Computed values

## scheelite-type scandium vanadate (space group I41/a), (001)-oriented surface, film 13.2 angstroms in thickness
HISS results
ionization potential: 9.65 eV

## Mo2S8TaZr (space group Pmm2)
HSE06+D3(BJ) results
electronic density of states near the Fermi level (within about 0.4 eV): 0.298 states/eV per atom

## ordered Mg0.125Zn0.875O (space group C2/m), neutral O monovacancy (site 2 of 4), supercell size: 48 atoms, reference: pure elements
DFT-HSE06 results
defect formation energy: 4.71 eV

## hexagonal gadolinium oxide (space group P-3m1), (11-20)-oriented surface, film 5.6 angstroms in thickness
DFT-PBEsol results
magnetic moment: 2.80 Bohr magnetons per atom

## B3N2P (space group I-4m2), (100) surface, 4.2 Å film
rev-vdW-DF2 results
E_vac − E_F: 5.37 eV

## Ba2GaInO5 (space group Cm)
SCAN results
remark: doubtful: it includes the strain energy of another functional's geometry
mixing enthalpy with respect to C2/m Ba2In2O5 and C2/m Ba2Ga2O5: 16.94 meV per atom

## SbSc4Te3 (space group Cmmm), neutral Sc monovacancy (next to 1 Sb and 5 Te), supercell size: 32 atoms, reference: pure elements
DFT-HSE06 results
remark: doubtful: it includes the strain energy of another functional's geometry
defect formation energy: -0.01 eV

## KNa2Sb (space group Fm-3m)
DFT-HSE06 results
calculated band gap: 1.48 eV
measured: band gap 1.0 eV (cubic, p-type photocathode)

## ordered Ga0.8Al0.2P0.8Sb0.2 (space group Cm), (010)-oriented surface, film 3.9 angstroms in thickness
DFT-r2SCAN results
ionization potential: 5.68 eV

## Co2Ga2Ge (space group P-3m1), (10-10)-oriented surface, film 10.2 angstroms in thickness
HISS+SOC results
calculated band gap: 0.00 eV

## Ga4NAsPSb (space group C2)
DFT-r2SCAN results
volume per atom: 19.8 A^3/atom

## MnO8Sb2Sn (space group Cmmm), neutral interstitial O, supercell size: 24 atoms, reference: pure elements
r2SCAN+rVV10 results
remark: not the ground state
defect formation energy: 2.32 eV

## ordered Y3Sc0.5Ga0.5N4 (space group R-3m), neutral H in an interstitial position, supercell size: 48 atoms, reference: pure elements
DFT-HSE06 results
remark: doubtful: it includes the strain energy of another functional's geometry
defect formation energy: 0.53 eV

## silver aluminate (AgAlO2) (space group I-42d), neutral interstitial O, supercell size: 32 atoms, reference: pure elements
DFT-HSE06 results
remark: doubtful: it includes the strain energy of another functional's geometry
defect formation energy: 2.65 eV

## ordered Hg0.5Zn0.5Se (space group I-42d)
DFT-PBEsol results
elastic stiffness constant C44: 28.81 GPa
ν (Hill average): 0.342
speed of sound (longitudinal, polycrystalline): 3.510 km/s
aggregate shear-wave velocity V_S: 1.720 km/s
Debye temperature derived from elastic moduli: 195.6 K

## MgCuP (space group F-43m), (110) surface, 6.1 Å film
DFT-HSE06 results
calculated minimum direct band gap: 0.865 eV

## Ag3Mg3Sn (space group P63/m), neutral Mg monovacancy, 28 atoms per supercell
DFT-r2SCAN results
electronic density of states near the Fermi level (within about 0.4 eV): 0.276 states/eV per atom

## BiCaCu, (110)-oriented slab, ~9 Å thick, outermost Ca replaced by Ba
DFT (LDA) results
E_vac − E_F: 1.73 eV

## AsCo2LaN (space group Cmcm), (100)-oriented surface, film 5.6 angstroms in thickness
DFT-r2SCAN results
surface energy σ: 1.62 J/m²

## Ni4Pt5 (space group C2/m), (100)-oriented surface, film 8.0 angstroms in thickness
vdW-DF results
electronic density of states near the Fermi level (within about 0.2 eV): 1.573 states/eV per atom
spin polarisation near the Fermi level: -57.67 %
largest single-site spin moment (m_max): 0.896 μB

## KLaTi2O6 (space group P4/mmm), N substituting for O (site 2 of 3), 16.7% N
DFT-r2SCAN results
net spin magnetic moment per cell: 1 μB

## TaAlCu4 (space group F-43m)
AM05 results
remark: doubtful: it includes the strain energy of another functional's geometry
E_f: 0.05 eV atom⁻¹

## Ge2Ta3 (space group P4/mbm), (100)-oriented surface, film 6.8 angstroms in thickness
DFT-r2SCAN results
electronic density of states near the Fermi level (within about 0.2 eV): 0.855 states/eV per atom

## Bi2SbSc6Se3 (space group C2/m)
DFT-HSE06 results
electronic density of states near the Fermi level (within about 0.4 eV): 0.395 states/eV per atom
arithmetic mean of the Voigt and Reuss shear moduli: 46.49 GPa
Young's modulus E in the Hill approximation: 115.9 GPa
maximum phonon frequency at Γ (simulation cell): 232.4 cm-1
ν (Hill average): 0.247
speed of sound (longitudinal, polycrystalline): 4.694 km/s

## AgAuMg2 (space group Fm-3m), (110)-oriented surface, film 9.2 angstroms in thickness
DFT-HSE06 results
calculated band gap: 0.00 eV

## LaScZn2 (space group P4/mmm), (110)-oriented surface, film 4.9 angstroms in thickness
DFT-r2SCAN results
average nearest-neighbour interatomic distance: 2.814 angstrom
slab thickness between the outermost nuclei: 2.716 angstrom
shortest interatomic contact: 2.698 angstrom

## SrLa3Al8 (space group Cm), neutral La vacancy (next to 12 Al, 1 La and 3 Sr), 36-atom cell
DFT-PBEsol results
electronic density of states near the Fermi level (within about 0.4 eV): 0.559 states/eV per atom

## AlNb2Ta (space group P4/mmm), (110)-oriented surface, film 9.5 angstroms in thickness
r2SCAN+SOC results
electronic density of states near the Fermi level (within about 0.2 eV): 0.868 states/eV per atom

## FeGaPt3 (space group C2/c), (001)-oriented surface, film 8.7 angstroms in thickness
DFT-r2SCAN results
E_vac − E_F: 5.03 eV

## Co3FeGa2 (space group P4/mmm)
TM results
electronic density of states near the Fermi level (within about 0.4 eV): 0.433 states/eV per atom
spin polarisation near the Fermi level: 3.69 %
largest single-site spin moment (m_max): 2.823 μB

## GeIrTi (space group Pnma), (010)-oriented surface, film 5.9 angstroms in thickness
DFT-PBEsol results
electronic density of states near the Fermi level (within about 0.2 eV): 0.717 states/eV per atom

## In4N3P (space group P3m1), Cd at the In position (site 2 of 4), substitution level 1/16
r2SCAN+SOC results
electronic density of states near the Fermi level (within about 0.4 eV): 0.078 states/eV per atom